Computed values

[HSE06@PBE] ordered AlP0.5Sb0.5(010) surface [Cm, no. 8], t_film = 8.3 Å: E_vac − E_CBM = 3.9 eV